DFT results

In-Ga-O in the amorphous phase (In:Ga at. ratio 1:1), O atom (bonded to 3 Ga at 1.86 to 1.91 Å), defect-free, quenched sample 5 / HSE06 on r2SCAN geometries (remark: such values missed their lab check; a learned potential made the glass) / quadrupole coupling C_Q of ¹⁷O: 6.30 MHz
In-Ga-O in the amorphous phase (In:Ga at. ratio 1:5), O atom (bonded to 3 Ga; 3.16 Å from the defect) at an O vacancy holding one H (charge -1; as H on metal; the missing O was bonded to 3 Ga; nearest metals Ga at 1.8 Å, Ga at 1.8 Å, Ga at 2.6 Å, Ga at 3.4 Å and Ga at 3.5 Å) / DFT (r2SCAN) (remark: such values missed their lab check; a learned potential made the glass; metals trap two of the electrons, and in HSE06 such forms are almost never as stable as charge +1; includes a lasting rearrangement of the glass) / quadrupole coupling C_Q of ¹⁷O: 5.21 MHz / field-gradient asymmetry η: 0.34
In-Zn-O in the amorphous phase (In:Zn at. ratio 1:1), O atom (bonded to 2 In and 2 Zn; 3.47 Å from the defect) at interstitial H (charge -1; as a hydroxyl; nearest metals Zn at 2.5 Å, Zn at 2.6 Å, Zn at 2.7 Å, In at 2.9 Å and Zn at 3.2 Å) / DFT (r2SCAN) (remark: such values missed their lab check; a learned potential made the glass; it may ionize in a larger cell; metals trap two of the electrons, and in HSE06 such forms are almost never as stable as charge +1) / quadrupole coupling C_Q of ¹⁷O: -1.74 MHz / field-gradient asymmetry η: 0.76
amorphous In-Ga-Zn oxide (In:Ga:Zn = 1:3:6), O atom (bonded to 1 In, 1 Ga and 2 Zn at 1.86 to 2.27 Å), defect-free, quenched sample 6 / HSE06 on r2SCAN geometries (remark: such values missed their lab check; a learned potential made the glass) / quadrupole coupling C_Q of ¹⁷O: 1.74 MHz
amorphous indium gallium zinc oxide with an atomic ratio of In:Ga:Zn = 2:1:3, O atom (bonded to 3 In and 1 Zn; 1.74 Å from the defect) at an O vacancy holding two H (charge +2; as one H on metal and a hydroxyl; the missing O was bonded to 2 In and 2 Zn; nearest metals In at 2.1 Å, In at 2.2 Å, Zn at 2.6 Å, Zn at 3.1 Å and Zn at 3.2 Å) / HSE06 on r2SCAN geometries (remark: such values missed their lab check; a learned potential made the glass) / quadrupole coupling C_Q of ¹⁷O: -1.37 MHz
non-crystalline Ga2O3, O atom (bonded to 3 Ga; 2.66 Å from the defect) (the higher in coupling of 2 such) at an O vacancy holding one H (charge -1; as H on metal; the missing O was bonded to 3 Ga; nearest metals Ga at 1.5 Å, Ga at 1.8 Å, Ga at 2.2 Å, Ga at 3.3 Å and Ga at 3.4 Å) / HSE06 on r2SCAN geometries (remark: such values missed their lab check; a learned potential made the glass; metals trap two of the electrons) / quadrupole coupling C_Q of ¹⁷O: 6.89 MHz
Ga-Zn-O in the amorphous phase (Ga:Zn at. ratio 1:5), O atom (bonded to 4 Zn; to 5 Zn without the defect; 3.63 Å from the defect) at interstitial H (charge -1; as a hydroxyl; nearest metals Zn at 2.3 Å, Zn at 2.3 Å, Ga at 2.4 Å, Zn at 2.4 Å and Zn at 2.6 Å) / HSE06 on r2SCAN geometries (remark: such values missed their lab check; a learned potential made the glass; it may ionize in a larger cell; metals trap two of the electrons, and in HSE06 such forms are almost never as stable as charge +1) / quadrupole coupling C_Q of ¹⁷O: -2.62 MHz
amorphous indium gallium zinc oxide with an atomic ratio of In:Ga:Zn = 4:1:1, O atom (bonded to 1 In and 2 Zn at 1.91 to 2.12 Å), defect-free, quenched sample 6 / DFT (r2SCAN) (remark: such values missed their lab check; a learned potential made the glass) / quadrupole coupling C_Q of ¹⁷O: 5.21 MHz / field-gradient asymmetry η: 0.16
amorphous InGaZnO4 (cooled at 3 K/ps), O atom (bonded to 1 In and 2 Ga; 3.65 Å from the defect) at an O vacancy (charge +2; the missing O was bonded to 2 Ga and 2 Zn; nearest metals Ga at 2.1 Å, Zn at 2.2 Å, Zn at 2.3 Å, Ga at 2.4 Å and In at 3.4 Å) / LAK on r2SCAN geometries (remark: such values missed their lab check; a learned potential made the glass) / quadrupole coupling C_Q of ¹⁷O: 5.00 MHz
amorphous indium gallium zinc oxide with an atomic ratio of In:Ga:Zn = 1:1:4, O atom (bonded to 1 In and 3 Zn; 3.97 Å from the defect) at interstitial H (charge -1; as a hydroxyl; nearest metals Zn at 2.5 Å, Zn at 2.5 Å, Zn at 2.5 Å, Zn at 2.8 Å and Ga at 3.2 Å) / HSE06 on r2SCAN geometries (remark: such values missed their lab check; a learned potential made the glass; it may ionize in a larger cell; metals trap two of the electrons, and in HSE06 such forms are almost never as stable as charge +1) / quadrupole coupling C_Q of ¹⁷O: -2.52 MHz
In-Ga-O in the amorphous phase (In:Ga at. ratio 2:1), O atom (bonded to 3 In and 1 Ga at 1.94 to 2.32 Å), defect-free, quenched sample 6 / DFT (r2SCAN) (remark: such values missed their lab check; a learned potential made the glass) / quadrupole coupling C_Q of ¹⁷O: -2.67 MHz / field-gradient asymmetry η: 0.83
In-Zn-O in the amorphous phase (In:Zn at. ratio 1:3), O atom (bonded to 1 In and 2 Zn; to 1 In and 3 Zn without the defect; 2.88 Å from the defect) at an O vacancy (charge +2; the missing O was bonded to 1 In and 3 Zn; nearest metals Zn at 2.2 Å, Zn at 2.2 Å, In at 2.6 Å, Zn at 2.6 Å and Zn at 3.5 Å) / DFT (r2SCAN) (remark: such values missed their lab check; a learned potential made the glass; the sign means little, as η is near 1) / quadrupole coupling C_Q of ¹⁷O: -3.87 MHz / field-gradient asymmetry η: 0.92